Computed values

| Formula | Space group | Theory | Remark | net magnetization [Bohr magnetons per atom] |
|---|---|---|---|---|
| wurtzite AlP | P63mc | HSE06 hybrid DFT | - | 0.00 |
| monoclinic TlY2Cu3O6 | C2/m, No. 12 | r²SCAN+U | - | 0.00 |
| tetragonal NaBa4Al2B8O18Cl3 | P42nm, No. 102 | r2SCAN meta-GGA | - | 0.00 |
| triclinic Rb3Ba2W2O8(AsO4) | P-1, No. 2 | r²SCAN0 | - | 0.00 |
| AgZn2AlTe4 | I-42m | r²SCAN+rVV10 | - | 0.00 |
| Rb12Th6Se19 | P1 | r²SCAN+rVV10 | - | 0.00 |
| GeTa8TeO25 | I-4 | HSE06 hybrid DFT | - | 0.00 |
| delafossite copper aluminum oxide | R-3m, No. 166 | r²SCANh | - | 0.00 |
| rhombohedral VW2B6 | R-3m, No. 166 | r²SCAN+rVV10 | - | 0.00 |
| TlSn2Br5 | P21/c | r²SCAN+rVV10 | - | 0.00 |
| cubic SrNd3Te4 | Pm-3m, No. 221 | r2SCAN meta-GGA | 4f moments left out | 0.00 |
| tetragonal ordered Mg0.5Zn0.5In2GeN4 | P-4, No. 81 | r²SCANh | - | 0.00 |